We ran r2SCAN+rVV10 on the reaction butanal → C4H7O* + H* (as an enolate) on hydroxylated monoclinic ZrO2(-111) with 4.5 bridging OH nm⁻² (1.33 nm² supercell) and found that its Bader charge of the reacting Zr atom at the transition state is 2.71 e, its Bader charge of the reacting C atom at the transition state is -0.16 e and its Bader charge of the reacting H atom at the transition state is 0.43 e.

We ran r2SCAN+rVV10 on the etch step (*O)2ZrF2 + HCl(g) → (*O)ZrClF2···*OH (HCl adding across the Zr-O back bond; once the site has reacted with 1 HF; Zr in place of the reacting Si atom; the site also has a dative bond to *OH) on hydroxylated (101) face of α-cristobalite (SiO2) bearing 4.9 Q³ silanols per nm² (1.63 nm² surface cell) (remark: charges from the smooth valence density) and found that its Bader charge of the reacting Zr atom at the transition state is 2.74 e, its Bader charge of the reacting O atom at the transition state is -1.46 e, its Bader charge of the reacting Cl atom at the transition state is -0.53 e and its Bader charge of the reacting H atom at the transition state is 0.48 e.

We ran r2SCAN+rVV10 on the ligand transfer F* + AlCl2(CH3) → Cl* + AlFCl(CH3), which hands Cl to a top Zr atom (originally bonded to 6 F) on β-ZrF4(100) (1.54 nm² cell) and found that its Bader charge of the reacting Zr atom at the transition state is 2.83 e, its Bader charge of the reacting F atom at the transition state is -0.84 e, its Bader charge of the reacting Al atom at the transition state is 2.48 e and its Bader charge of the reacting Cl atom at the transition state is -0.63 e.

When the reaction N-H* + Zr(NMe2)4 → N-Zr(NMe2)3* + HNMe2 (Zr(NMe2)4 = tetrakis(dimethylamido)zirconium) on non-crystalline Si3N4 with 4.3 surface NH2 and 4.3 surface NH per square nanometer (1.16 nm² supercell) is calculated with r2SCAN+rVV10 (remark: crowded by its periodic images; one patch of a glass that a learned potential made; the slab has a lower form), the Bader charge of the reacting Zr atom at the transition state is 2.45 e.